RPBE//rev-vdW-DF2 predicts that HI* + O* → OH* + I* on Mo(110) (10.7 O/nm² precoverage) (simulation cell of 1.12 nm² in the surface plane) (remark: not checked against measurements; the layer has a lower arrangement that the search missed) has a reaction energy with each species adsorbed separately of -0.97 eV.